DFT results

[PBEsol] sodium gold selenide (NaAuSe) in P4/nmm, no. 129: ρ = 7.907 g cm⁻³, mean nearest-neighbour (NN) spacing = 2.857 Å, cell parameter a = 4.153 Å, c lattice constant = 7.282 Å, average distance from the Au site to its 4 nearest neighbors = 2.792 Å
[PBE] RbLiTe2 in P63/mmc: ρ = 3.725 g cm⁻³, mean nearest-neighbour (NN) spacing = 3.090 Å, cell parameter a = 4.995 Å, c lattice constant = 14.34 Å, average distance from the Rb site to its 6 nearest neighbors = 3.629 Å
[r2SCAN] rock-salt ZnS in Fm-3m, no. 225: ρ = 4.985 g cm⁻³, mean nearest-neighbour (NN) spacing = 2.532 Å, cell parameter a = 5.064 Å, shortest Zn nearest-neighbor distance = 2.532 Å [measured: ZnS (phase not stated): density 4.09 g/cm³ (Irtran 2)]
[PBEsol] rock-salt SnS: ρ = 5.281 g cm⁻³, mean nearest-neighbour (NN) spacing = 2.873 Å, cell parameter a = 5.745 Å, shortest Sn nearest-neighbor distance = 2.873 Å [measured: a = 5.8 Å (NaCl type, 298 K); SnS (Pnma): density 5.08 g/cm³ (288 to 298 K)]